We ran r2SCAN on a VWP4(10-1) slab (Cm) (top layer P, then P and V) and found that its work function Φ is 5.1 eV.

When a missing Ir atom in IrSbTe (P213) (at the defect's most favorable μ limit) is calculated with r2SCAN with HSE06 band edges, the formation energy for EF in the middle of the band gap is 2.35 eV.

We ran r2SCAN on a TbVB4(100) slab (Pbam) (top layer B (out of TbVB2), then B, TbVB (out of TbVB2) and B) and found that its surface energy per unit area is 3.0 J m⁻².

We ran r2SCAN on the (102) surface of B2CS (I-42d) (ending in B over B2C2S2, from the bulk band edges) and found that its electron affinity χ is 3.9 eV.

We ran r2SCAN+rVV10 on an Ag3TaTe2Se2(110) slab (Cmm2) (top layer a half-occupied layer of Ag, then Te, from the bulk band edges) and found that its electron affinity χ is 3.0 eV.

We ran r2SCAN on a dilute Cr solute in orthorhombic PtSi (Pnma) (remark: it replaces Pt) and found that its solution energy at the solubility limit is -0.08 eV, its volume difference relative to the pure host is -3.7 Å³ per solute atom and its magnetic moment m of the solute is 1.8 μ_B.

We ran r2SCAN on GaV2O5 (P-1) and found that its magnetic moment per atom is 0.0 Bohr magnetons per atom.

When a P self-interstitial in KSi2P3 (C2/c) is calculated with r2SCAN with HSE06 band edges, the zero-phonon energy for hole capture at a centre of charge 0 is 1.48 eV and the structural relaxation energy after a defect of charge 0 captures a hole is 1.08 eV.